Computed values

* rhombohedral Sn<sub>4</sub>Pt<sub>3</sub> (R-3m, no. 166), Pb<sub>Sn</sub> defect (7-fold site), doped with 25% lead: r2SCAN meta-GGA DOS within ~0.4 eV of E<sub>F</sub> 0.331 states/eV per atom
* trigonal WAl<sub>2</sub>O<sub>6</sub> (11-20) (P-31m, no. 162), film thickness 7.2 Å: HLE17 (remark: doubtful: the cell's symmetry or starting geometry may have kept it from a lower structure) calculated E<sub>g</sub> (direct) 1.958 eV
* tetragonal Ir<sub>2</sub>BaB<sub>2</sub> (101) (I4/mmm, no. 139), film thickness 3.7 Å: DFT (PBEsol) (remark: doubtful) DOS within ~0.2 eV of E<sub>F</sub> 0.570 states/eV per atom
* cubic InAg<sub>2</sub>Mg (Fm-3m, no. 225): DFT (PBEsol) DOS within ~0.4 eV of E<sub>F</sub> 0.238 states/eV per atom
* orthorhombic Ca<sub>4</sub>NBiSe (Cmcm, no. 63), neutral V<sub>Ca</sub> defect (site 3 of 3), 28-atom simulation cell: HSE06 hybrid DFT calculated largest energy gap near the Fermi level 1.590 eV, calculated E<sub>gap</sub> (HOMO-LUMO) 0.000 eV
* monoclinic ZnSnCdO<sub>3</sub> (P2<sub>1</sub>/m, no. 11), Li<sub>Zn</sub> defect, 1-in-4 replacement: HSE06+D3(BJ) calculated largest energy gap near the Fermi level 1.154 eV, calculated E<sub>gap</sub> (HOMO-LUMO) 0.000 eV
* HfTiZr2Se2Te6 (P1): r2SCAN meta-GGA (remark: doubtful: it includes the strain energy of another functional's geometry) ΔE<sub>mix</sub> vs. Cm HfZrSeTe<sub>3</sub> and Cm TiZrSeTe<sub>3</sub> 2.897 meV per atom
* trigonal SnZrS<sub>3</sub>Te (P3m1, no. 156), neutral Li<sub>i</sub> defect, 24-site supercell, all Δμ = 0 relative to the elemental phases: DFT-LDA (remark: doubtful: it includes the strain energy of another functional's geometry) energy of formation -1.86 eV
* Cd3Hg5O8 (P1): SevenNet-l3i5+D3(BJ) (machine-learned potential) volume per atom 15.1 A^3/atom
* trirutile-type Bi<sub>2</sub>MgO<sub>6</sub>, Co<sub>Bi</sub> defect, 1-in-8 replacement: vdW-DF calculated E<sub>gap</sub> (HOMO-LUMO) 0.000 eV
* trigonal V<sub>2</sub>RuBaO<sub>8</sub> (10-10) (P-3m1, no. 164), film thickness 4.8 Å: r2SCAN meta-GGA E<sub>surf</sub> 1.40 J/m2
* rhombohedral Sn<sub>2</sub>Pd<sub>3</sub>Sc<sub>2</sub> (11-20) (R3m, no. 160), film thickness 4.5 Å: HISS DOS within ~0.2 eV of E<sub>F</sub> 0.355 states/eV per atom
* tetrataenite (NiFe), (110) surface plane, film thickness 7.0 Å: WC vacuum work function 4.29 eV
* tetragonal Pt<sub>2</sub>ZrSi<sub>2</sub> (100) (P4/nmm, no. 129), film thickness 5.8 Å: r2SCAN meta-GGA mean nearest-neighbor separation 2.490 Å, separation of the film's two opposite outermost atomic planes 4.325 Å, minimum interatomic distance 2.357 Å
* super-Cmcm InSb, Sc<sub>In</sub> defect (site 1 of 2), 1-in-12 replacement: DFT (PBEsol) substitution energy E<sub>sub</sub> -1.37 eV
* tetragonal YLaBC<sub>2</sub> (I4mm, no. 107): DFT (PBEsol) (remark: without LO-TO splitting) top zone-centre optical mode 1306 1/cm
* tetragonal Rh<sub>4</sub>Sc<sub>4</sub>Y<sub>5</sub> (110) (I4/m, no. 87), film thickness 8.3 Å: HISS vacuum work function 2.96 eV
* tetragonal Pd<sub>5</sub>Rh (101) (P4/mmm, no. 123), film thickness 5.3 Å: HSE06 hybrid DFT calculated band-gap energy 0.00 eV
* CdAs2 (I4122), Ta substituting for Cd, 1 in 8: AM05 (remark: doubtful: the moment doesn't fit the electron count, so bands are partly filled on this k-mesh) net spin magnetisation per cell 1.149 μ_B, largest atomic spin magnetic moment 0.678 μ_B
* tetragonal W<sub>5</sub>Ta<sub>4</sub>Ti (P4/mmm, no. 123): r2SCAN meta-GGA formation energy from the elements -0.05 eV atom⁻¹
* cubic FeCrVSi (110) (F-43m, no. 216), film thickness 4.0 Å: DFT (PBEsol) (remark: doubtful) calculated band-gap energy 0.00 eV
* Ti3Zn2O (P4132), Cu substituting for Zn, 1 in 8: HISS DOS within ~0.4 eV of E<sub>F</sub> 0.608 states/eV per atom
* monoclinic Al<sub>2</sub>Ga<sub>3</sub>In<sub>3</sub>N<sub>8</sub> (Pm, no. 6), neutral V<sub>N</sub> defect (site 2 of 8), 32-site supercell, all Δμ = 0 relative to the elemental phases: DFT (PBEsol) energy of formation 3.05 eV
* HfTa5Ir10 (P2/m): BEEF-vdW (remark: doubtful: it includes the strain energy of another functional's geometry) formation energy from the elements -0.62 eV atom⁻¹